DFT results

r2SCAN run on hexagonal Hf3IrAl3Ge2 in P-62m, no. 189 finished: permittivity at 633 nm (ε1) = 10, permittivity at 633 nm (ε2) = 27
r2SCAN run on trigonal Sc2AgGa3 in P3m1, no. 156 finished: interband ε2 (0.5 eV) = 9.2, interband ε2 (0.75 eV) = 20, interband ε2 (1 eV) = 24, interband ε2 (1.25 eV) = 32, interband ε2 (1.5 eV) = 32, interband ε2 (2 eV) = 25
r2SCAN run on orthorhombic Mn4CoRu in Cmmm, no. 65 finished: magnetic moment = 0.14 μB per atom
r2SCAN + SOC run on triclinic Bi6Ti3MoO18 in P1, no. 1 finished: valence spin splitting = 9 meV, conduction spin splitting = 40 meV, conduction spin splitting coefficient α = 0.14 eV Å
r2SCAN run on tetragonal ordered Mg7In0.5Ga0.5 in P4/mmm, no. 123 finished: absorption of a small sphere in water (400 to 700 nm) = 5.7 μm²/μm³, absorption of a small sphere in water (700 to 1350 nm) = 1.3 μm²/μm³
r2SCAN run on monoclinic SrPb2PtO6 in P21/c, no. 14 finished: interband ε2 (0.5 eV) = 24, interband ε2 (0.75 eV) = 6.0, interband ε2 (1 eV) = 3.0, interband ε2 (1.25 eV) = 4.7, interband ε2 (1.5 eV) = 5.6, interband ε2 (2 eV) = 2.0
r2SCAN run on monoclinic Sr2YZrO6 in P21/c, no. 14 finished: field gradient Vzz (Zr) = 1.88 ×10²¹ V/m², field gradient's asymmetry (Zr) = 0.19, quadrupole coupling size (Zr) = 8.00 MHz, highest NQR line (Zr) = 2.38 MHz
r2SCAN+U run on K2InVF6 in P-1 finished: magnetic moment = 0.20 μB per atom